First-principles data

DFT (PBEsol) predicts that WScN3 in Ama2 has an enthalpy of formation of -0.98 eV per atom.

DFT (PBEsol) gives ScPtZn in P-62m an enthalpy of formation of -0.90 eV per atom.

rev-vdW-DF2 gives Ta4Ti4Se3S in I4mm (remark: doubtful: it includes the strain energy of another functional's geometry) an enthalpy of formation of -0.82 eV per atom.

DFT-LDA gives BaAg2Sb4 in Fddd (remark: doubtful: it includes the strain energy of another functional's geometry) an enthalpy of formation of -0.15 eV per atom.

SCAN predicts that CdMg2BeTe4 in P-42m (remark: doubtful: it includes the strain energy of another functional's geometry) has an enthalpy of formation of -0.69 eV per atom.

DFT-LDA predicts that PtZrHfSe6 in P3m1 has an enthalpy of formation of -1.03 eV per atom.

r2SCAN meta-GGA gives Ti6Zr3CN2 in C2/m an enthalpy of formation of -0.92 eV per atom.

MACE-MPA-0 (machine-learned potential) predicts that Hg2Pb3SeTe4 in R-3m has an enthalpy of formation of -0.28 eV per atom.